Tl₂SiSe₃ in P1̄, -1.6% biaxial strain in the (001) plane | SevenNet-0 (machine-learned potential) | lowest optical phonon frequency at Γ (imaginary shown as negative) 15.22 1/cm
HfK₂Cl₄Br₂ in I4/m | DFT (PBEsol) | lowest optical phonon frequency at Γ (imaginary shown as negative) 30.42 1/cm | ⟨ε∞⟩ 3.115 | n∞ (orientational average) 1.765 | birefringence n∥ − n⊥ relative to the optic axis 0.048
Nb₂Zr₂CB₃ in Cmmm | DFT (PBEsol) | lowest optical phonon frequency at Γ (imaginary shown as negative) 190.2 1/cm | electron-phonon interaction constant lambda 0.234 | average distance an electron travels between collisions at 300 K 18.46 nm
Ag₂MgGeSe₄ in I4̄2m | MACE-MPA-0 (machine-learned potential) | lowest optical phonon frequency at Γ (imaginary shown as negative) 37.25 1/cm
Ga₂IrRuSr in I4̄m2 | PET-OMat-S (machine-learned potential) | lowest optical phonon frequency at Γ (imaginary shown as negative) 39.52 1/cm
LaBiO4 in I41/a | SevenNet-l3i5 (machine-learned potential) | lowest optical phonon frequency at Γ (imaginary shown as negative) 56.75 1/cm
Pd7Cd in Fm-3m, -2.4% uniaxial strain along [110] | r2SCAN meta-GGA | lowest optical phonon frequency at Γ (imaginary shown as negative) 86.14 1/cm
cubic FeBaO₃ | DFT (PBEsol) | lowest optical phonon frequency at Γ (imaginary shown as negative) 172.3 1/cm